Calculated properties

At the binary-encounter-Bethe (BEB) theory on G0W0 levels//ωB97X-D3(BJ) level, gaseous GaCl2(StBu) (name: (tert-butanethiolato)dichlorogallium) (remark: this method missed its lab check) shows a peak value of the total electron ionisation cross-section Q_ion of 24.4 Å².
At the r2SCAN on HSE06 geometries level, the N–Cl complex (NO–ClO) in baddeleyite (ZrO2) (S = 1/2 center of charge +3 and roughly C1 symmetry, on one O site coordinated by 3 Zr at 2.09 Å on average and another by 3 Zr at 2.09 Å on average) shows a combined contribution of all chlorine atoms to the net spin magnetisation of 0.01 electrons, a combined contribution of all nitrogen atoms to the net spin magnetisation of 0.75 electrons, a combined contribution of all oxygen atoms to the net spin magnetisation of 0.24 electrons and a combined contribution of all zirconium atoms to the net spin magnetisation of 0.01 electrons.
According to PBE0-D3(BJ)//ωB97X-D3(BJ), the gas-phase reaction Ru(dmpd)2 + Si(NH2)4 → Ru(dmpd)(NH2) + Si(NH2)3(CH(C(CH2)(CH3))2) (second reactant: a molecular model of an amino group; surface modeled: silicon nitride; dmpd: 2,4-dimethylpentadienyl) (remark: not checked against measurements) has a Δ_rH(298 K) of 243.9 kJ/mol.
According to r2SCAN+rVV10, the reaction Te-O + H2O → Te-OH + H-O of one molecule with one Te-O bond in TeO2 (amorphous) (transition state for one 2.11 Å Te–O bond chosen for a low TS energy, attacked Te bonded to 4 O, leaving O bonded to 2 Te with a bond angle of 125°) (remark: a learned potential made the glass; other bonds change too) has an imag. freq. (rest of host fixed) of 362 1/cm, a distance of the departing oxygen atom from the attacked tellurium atom of 3.27 Å, a Te–O_mol distance at the attacked Te of 2.31 Å, an O(molecule)–H(transferred) distance of 1.31 Å and a distance between the leaving O and the transferred H of 1.13 Å.
At the RPBE//rev-vdW-DF2 level, NH3 adsorbed on Ru(10-15) precovered with 0.6 cymene per nm² (1.69 nm² cell, cymene: p-cymene) (remark: the same calculation in rev-vdW-DF2 missed its lab check on clean surfaces; the search may have missed a lower arrangement of the layer) shows an adsorbate binding energy (negative = attractive) of -0.71 eV.
According to r2SCAN+rVV10//rev-vdW-DF2, the surface reaction Al(CH3CH(CH2)CH3)3F(ads) → Al(CH3CH(CH2)CH3)2F(ads) + CH3CH(CH2)CH3(ads) on RuAl(110) with mixed Al/Ru termination (remark: the same calculation in rev-vdW-DF2 missed its lab check; the slab's lower magnetic state isn't used) has a forward activation barrier from the adsorbed reactant of 0.32 eV.
According to r2SCAN on HSE06 geometries, Nb on the Al site (NbAl) in alpha-Al2O3 (R-3c) (charge +1, spin 1/2, about C1 symmetry, nucleus: Al with 6 O at 1.84 to 1.99 Å, 3.54 Å from the atom with the most spin) has an e²qQ/h of ²⁷Al of -3.24 MHz and a site spin magnetisation (Voronoi-cell integration) of 0.006 electrons.
According to HSE06, interstitial H near Si3N4-covered polar faces of GaN (1.0 Å into a-Si3N4 from interface 1, Ga-face GaN(0001)/a-Si3N4, bonded to 1 N for q = +1, to 1 Si for q = -1, E_F = VBM of GaN, relative to H2 molecules) (remark: one site in one model; the defect moves or rebonds away from this site; not checked against measurements) has an E^f (q = 0) of 1.79 eV and an E^f (q = -1) of 3.16 eV.
At the r2SCAN+rVV10 level, a (110) superlattice of perovskite CaTiO3 and CaHfO3 (1 and 1 cation planes in turn, stress-free, space group P21/c, pseudocubic axes a ≤ b) (remark: not checked against measurements) shows an a of 3.885 Å, a b of 3.887 Å, a lattice parameter c of 3.949 Å, a unit-cell volume per formula unit (V/Z) of 59.62 Å^3, an average cation–anion–cation bond angle between linked octahedra of 149.0 degrees and a largest absolute difference between a cell angle and 90° of 1.5 degrees.
According to PBEsol on HSE06 geometries, Nb on the Mg site (NbMg) in rock-salt MgO (charge +2, spin 1/2, about D4h symmetry, nucleus: Nb with 6 O at 2.00 to 2.09 Å, part of the defect and with the most spin) (remark: transition-metal guests' couplings missed their lab check; the orbital term is left out, and may be large) has an anisotropic hyperfine constant b of ⁹³Nb (A∥ = a + 2b) of -104 MHz.
According to LAK ΔSCF on r2SCAN geometries, an In atom (neighbours O at 2.06, 2.18, 2.20, 2.20 and 2.31 Å; nearest metal Ga at 2.99 Å; 3.96 Å from the defect) at an O vacancy (charge +2; the missing O was bonded to 3 In and 1 Ga; nearest metals In at 2.3 Å, In at 2.3 Å, Ga at 2.5 Å, In at 2.9 Å and Ga at 3.6 Å) in amorphous ternary oxide containing indium and gallium in a mole ratio of 1 to 2 (remark: not checked against measurements; a learned potential made the glass; includes a lasting rearrangement of the glass; without the cell's charged background, about 0.2 eV higher per unit of positive charge) has an indium 3d core-level binding energy minus its mean value in the film without defects of 0.43 eV.
According to PBE0-D3(BJ) on r2SCAN+rVV10 geometries, one N2 molecule in Na2Si2O5 (amorphous) (lowest-energy site in one cell, centered 1.07 Å from the nearest atom of the pristine glass, shortest contact N–Na 2.51 Å) (remark: not checked against measurements; a learned potential made the glass; bonds of the glass change) has a dissolution energy (referenced to the free gas, negative if favorable) of 0.32 eV.
At the r2SCAN level, the vacancy–P complex (VN–PSi) in β-Si3N4 (P63/m) (N site surrounded by 3 Si atoms averaging 1.74 Å away, m_tot(q = +2) = 0 μB, m_tot(q = +1) = 1 μB) (remark: one charge is never the lowest (negative U); such values missed their lab check) shows an E(q = +2, R_eq of q = +1) − E(q = +2, R_eq of q = +2) of 1.65 eV and an E(q = +1, R_eq of q = +2) − E(q = +1, R_eq of q = +1) of 1.07 eV.
According to r2SCAN ΔSCF on r2SCAN+rVV10 geometries, an O atom (in Cl2HO3Si; bonded to O and Si) of the adsorbed product of the step O-SiHCl2* + O3 → O-SiCl2(OOOH)* (earlier: SiHCl3 binds at O-H and loses Cl as HCl) on α-cristobalite SiO2(101) with 4.9 single silanols per nm² (coverage 0.61 per nm²) (remark: its lab check passed, but had no case like this; the product may have lower forms) has an E_B(O 1s) (adsorbate-free surface E_vac = 0, calibrated to one experimental line) of 538.90 eV, an O 1s CLS relative to the substrate component of 0.93 eV, an initial-state contribution to the substrate-referenced oxygen 1s binding-energy shift of 1.44 eV and an O 1s XPS shift due to final-state effects, measured from the substrate's own peak of -0.51 eV.
According to G0W0@ωB97X-D3(BJ)//ωB97X-D3(BJ), gaseous SbH2(SiMe3) (name: dihydrido(trimethylsilyl)antimony) (remark: not checked against measurements) has a binding energy of occupied level 2, counted from the highest, with levels of like energy grouped of 10.2 eV, a binding energy of occupied level 3, counted from the highest, with levels of like energy grouped of 11.1 eV, a binding energy of occupied level 4, counted from the highest, with levels of like energy grouped of 11.9 eV, a binding energy of occupied level 5, counted from the highest, with levels of like energy grouped of 13.8 eV, a binding energy of occupied level 6, counted from the highest, with levels of like energy grouped of 14.0 eV and a binding energy of occupied level 7, counted from the highest, with levels of like energy grouped of 14.5 eV.
According to rev-vdW-DF2, a 6-layer stack of BN in Ab Bc Ab Bc Ca Bc stacking (atomic planes listed from the bottom, A/B/C for anions and a/b/c for cations) (remark: not checked against measurements) has a valence-band maximum (VBM) vs. vacuum above the slab of -5.896 eV and an energy of the conduction band bottom with the top-side vacuum level set to zero of -1.763 eV.
According to r2SCAN ΔSCF on r2SCAN+rVV10 geometries, a surface Hf atom (bonded to 4 O, and to O of the adsorbate; 0.9 Å below the adsorbate-free surface's top heavy atom) beside reacted HCOOH (split into CHO2 (on Hf) and H (on O)) on clean (001)-oriented monoclinic HfO2 surface (adsorbed at an areal density of 0.95/nm²) (remark: its lab check passed, but had no case like this; the surface is metastable, as it has a lower form; its calibration, in a metal, may not carry over; other products may be lower; less sure for a transition metal in a compound) has an E_B(Hf 4f7/2) (adsorbate-free surface E_vac = 0, calibrated to one experimental line) of 22.25 eV.
At the r2SCAN+rVV10 level, a surface Sn atom (bonded to 5 O, and to S of the adsorbate; 1.9 Å below the adsorbate-free surface's top heavy atom) beside the adsorbed product of the step OH* + H2S → SH* + H2O on hydroxylated rutile SnO2(110) slab, 4.7 terminal OH and 4.7 μ-OH per nm² (adsorbed at an areal density of 0.78/nm²) (remark: the product may have lower forms) shows a shortest Sn–O bond length of 2.08 Å, a maximum Sn–O bond length of 2.10 Å and a distance from surface Sn to the bonded S atom of the adsorbate of 2.47 Å.
At the LDA level, Sr- and Nb-codoped o-ZrO2 (Pca2₁), Sr at 6.25% and Nb at 12.5% of the cation sublattice (relaxed lattice parameters and positions (zero stress), one Zr26Nb4Sr2O64 SQS, no configurational averaging) shows a mean static dielectric constant at fixed strain of 28.8, a static relative permittivity ε_r along the long axis a at constant strain of 23.2, a strain-clamped static dielectric constant ε_bb of 32.3 and a static relative permittivity ε_r along the polar c-axis at constant strain of 30.8.
According to r2SCAN+rVV10, the etch step (*Ge)(*Si)(*SiH)GeH + HF(g) → (*Si)(*SiH)GeHF + *GeH (HF breaking the Ge-Ge back bond) on Si0.5Ge0.5(100)-(2×1), with one H on each dimer atom (at the Ge that starts bonded to H at 1.54, Si at 2.40, Si at 2.46 and Ge at 2.44 Å, whose 2.44 Å bond breaks, 1.22 nm² cell) (remark: this method missed its lab check on barriers; one random arrangement of the alloy) has a forward barrier from the adsorbed state of 1.75 eV, a transition-state energy relative to the separated reactants of 1.52 eV and a reverse activation energy of 1.06 eV.
At the LAK ΔSCF on r2SCAN geometries level, an In atom (neighbours O at 2.18, 2.20, 2.22, 2.26 and 2.32 Å; H at 1.78 Å; nearest metal In at 3.08 Å; 1.78 Å from the defect) at interstitial H (charge -1; as H on metal; nearest metals In at 1.8 Å, In at 2.3 Å, In at 2.5 Å, In at 3.1 Å and In at 3.1 Å) in amorphous ternary oxide containing indium and zinc in a mole ratio of 5 to 1 (remark: not checked against measurements; a learned potential made the glass; usually not the lowest form at this charge; includes a lasting rearrangement of the glass; without the cell's charged background, about 0.2 eV higher per unit of positive charge) shows an indium 3d core-level binding energy minus its mean value in the film without defects of 0.09 eV.
According to r2SCAN+rVV10, the reaction CH4(g) + H* → CH3* + H2(g) (exchange with a surface group; the two bonds swap partners) at a surface Si atom on (11-20)-oriented 4H-SiC with its surface capped by H atoms (1.07 nm² supercell) (remark: charges from the smooth valence density) has a QTAIM charge on the reacting Si atom at the transition state of 2.78 e and a QTAIM charge on the reacting C atom at the transition state of -0.42 e.
At the rev-vdW-DF2 level, AlCl2F adsorbate on Ni2Al3(10-11), Al-terminated (remark: this method missed its lab check on binding energies) shows a harmonic Gibbs free energy of adsorption at 10 Pa and 200 °C of -1.27 eV, a harmonic Gibbs free energy of adsorption at 10 Pa and 300 °C of -1.01 eV and a harmonic Gibbs free energy of adsorption at 10 Pa and 400 °C of -0.76 eV.
At the r2SCAN+rVV10 level, monoclinic HfO2 (P21/c) containing Y dopants clustered on neighbouring sites at 12.5% of the cation sites, with vacancies on 3.12% of the O sites compensating their charge (relaxed lattice, Hf28Y4O62 simulation cell) (remark: not checked against measurements) shows a relative energy with respect to the ferroelectric Pca2_1 phase of -24.9 meV per formula unit.